Calculations on tetragonal Au2 Ba1 O2 (No. 141) with DFT-r2SCAN yield a cell parameter a of 6.006 Å, a lattice parameter c of 10.61 Å, a volumetric mass density of 9.773 g/cc and a mean nearest-neighbour (NN) spacing of 2.148 Å.